| Compound | System | Method | Remark | Total energy relative to the perovskite end members (0.25 BaTiO$_3$ + 0.75 LaAlO$_3$) [meV per formula unit] |
|---|---|---|---|---|
| perovskite BaTiO3 with 6 La for Ba and 6 Al for Ti in 8 formula units | one quasi-random cell, stress-free | r2SCAN+rVV10 | not checked against measurements | 124.5 |